First-principles data

- amorphous 1:1:4 indium-gallium-zinc oxide, O atom (bonded to 2 In and 1 Ga at 1.88 to 2.24 Å), no defects, quench #5: DFT (r2SCAN) (remark: such values missed their lab check; a learned potential made the glass; the sign means little, as η is near 1) electric quadrupole coupling constant C_Q of the O-17 nucleus -3.86 MHz, EFG asymmetry parameter η 0.99
- orthorhombic Si<sub>2</sub>CN<sub>4</sub> [Aea2], Mo<sub>Si</sub> center: hybrid DFT (HSE06) nearest-neighbor Mo-N distance (charge state -1) 2.03 Å, Mo displacement from the ideal lattice site, charge state -1 0.43 Å, nearest-neighbor Mo-N distance (charge state -2) 2.00 Å, Mo displacement from the ideal lattice site, charge state -2 0.73 Å, nearest-neighbor Mo-N distance (charge state -3) 1.73 Å, Mo displacement from the ideal lattice site, charge state -3 1.03 Å
- cubic W [Im-3m], Cl atom adsorption on the (110) surface, (5 4 -1) vicinal without reconstruction, 11.6 Å wide terraces separated by steps running along [1-11], step-bound Cl with 2-fold coordination to edge W, Cl–Cl spacing 8.2 Å along the step: DFT (PBEsol) (remark: not checked against measurements) relative energy ΔE with respect to the most favorable terrace site -0.54 eV
- α-Al<sub>2</sub>O<sub>3</sub> [R-3c], Mo<sub>Al</sub> center, charge -1, spin 1, about C3 symmetry, nucleus: Al with 6 O at 1.88 to 2.00 Å, 2.53 Å from the atom with the most spin: hybrid DFT (HSE06) ²⁷Al quadrupolar coupling constant -0.56 MHz, Voronoi atomic spin population ρ -0.006 electrons, s-orbital spin population in the atom's PAW sphere -0.002 electrons, PAW-sphere p spin population of the atom -0.002 electrons, atomic d spin population ρ<sub>d</sub> (PAW sphere) -0.001 electrons
- dried amorphous SiO2, with strained, exposed Si and 1.4 free OH per nm², surface Si atom (bonded to 4 O, and to C of the adsorbate; 1.4 Å below the adsorbate-free surface's top heavy atom) beside intact adsorbed MgCp2, coverage 0.69 per nm²: r2SCAN ΔSCF on r2SCAN+rVV10 geometries (remark: its lab check passed, but had no case like this; one small patch, and a learned potential made the glass; the surface is metastable, as it has a lower form; partly dissociated, with a bond stretched by over 18%; at best metastable, as a reacted form is lower) BE(Si 2p3/2) relative to E<sub>vac</sub> of the surface prior to adsorption (single-line experimental calibration) 108.76 eV, ΔBE(Si 2p3/2) vs. the substrate peak -0.05 eV, initial-state contribution to the substrate-referenced silicon 2p3/2 binding-energy shift 0.57 eV, core-hole screening contribution to the Si 2p3/2 BE shift relative to the substrate signal -0.62 eV
- a-Ga-Zn-O (cation ratio Ga:Zn = 1:5), O atom (bonded to 1 Ga and 2 Zn; 3.34 Å from the defect) (the higher in coupling of 2 such) at interstitial H (charge +1; as a hydroxyl; nearest metals Zn at 2.4 Å, Ga at 2.5 Å, Zn at 2.6 Å, Zn at 2.6 Å and Zn at 2.8 Å): DFT (r2SCAN) (remark: such values missed their lab check; a learned potential made the glass; includes a lasting rearrangement of the glass) electric quadrupole coupling constant C_Q of the O-17 nucleus 4.88 MHz, EFG asymmetry parameter η 0.55
- gaseous InH(NEtMe), name: (ethylmethylamido)hydridoindium: binary-encounter-Bethe (BEB) theory on G0W0 levels//ωB97X-D3(BJ) (remark: this method missed its lab check) total electron-impact ionization cross section at the peak 16.9 Å²
- diamond cubic Si [Fd-3m], Pt on Si's site next to Sn on Si's site, in its lowest form at each charge: hybrid DFT (HSE06) (remark: the spin is unsure) trap level E<sub>t</sub> − E<sub>v</sub> (0/-) 1.00 eV, ∂(ε(0/-1) − E<sub>VBM</sub>)/∂P 5 meV/GPa, linear pressure coefficient of E<sub>CBM</sub> − ε(0/-1) -22 meV/GPa
- substitutional Co on Si sites at the (101) twin boundary in C54 TiSi<sub>2</sub>, 1.24 solute atoms per nm², with a the shortest axis and c the longest: LDA + Landauer transport (remark: the same calculation in r2SCAN missed its lab check on pure metals' clean boundaries; what a magnetic solute adds depends strongly on the functional; the functionals differ on the solute's moment; may not be converged; its magnetic state is unsure) spin-up specific resistance 2.18 fΩ m², spin-down areal resistance 2.18 fΩ m²
- SiH3N(CH3)2 adsorbed on Si-terminated MnP-type RhSi(011) (axes b < a < c) precovered with 3.8 PF3 per nm², surface cell area 1.58 nm²: rev-vdW-DF2 (remark: the layer rearranges into a higher form than its reference, and a lower one may exist; an adsorbed state may be short-lived; it may split as it lands) shortest interfacial N–Si bond, adsorbate N to surface Si 1.95 Å, shortest interfacial Si–Rh bond, adsorbate Si to surface Rh 2.38 Å, d<sub>min</sub>(Si_ads-Si_surf) 2.88 Å, shortest interfacial H–Rh bond, adsorbate H to surface Rh 1.65 Å, C–N bond distance in the adsorbate 1.49 Å, N–Si bond distance in the adsorbate 1.88 Å
- glassy GeO<sub>2</sub>, one N2 molecule, at one cell's bottleneck, in a ring of 8 Ge and 8 O atoms, centred 1.38 Å from the nearest atom of the undisturbed glass, closest contact N to O 2.63 Å: r2SCAN+rVV10 (remark: a learned potential made the glass; bonds of the glass change) jump distance 7.8 Å, greatest start-to-end displacement of an atom of the glass matrix in the activated hop 0.3 Å, diffusion barrier of that individual hop from its less stable site, with coarser settings 1.23 eV, activation energy for that single hop out of the deeper well (coarser computational settings) 1.55 eV
- cubic RuTi [Pm-3m], oxygen trapped by the titanium vacancy, 1 Ru and 4 Ti around O, a single Ru shifted from its regular site to one normally occupied by Ti, counting the energy to form the vacancy, O<sub>2</sub> gas as the O source, removed Ti placed in a pure Ti reservoir: DFT (r2SCAN) (remark: not checked against measurements) solution energy without ZPE correction 1.06 eV, dissolution energy including zero-point vibrational energy 1.10 eV